DFT results

## PO adsorbed on the Ir(211) surface
rev-vdW-DF2 results
shortest bond from adsorbate P to surface Ir: 2.37 Å
O-P bond length within the adsorbate: 1.50 Å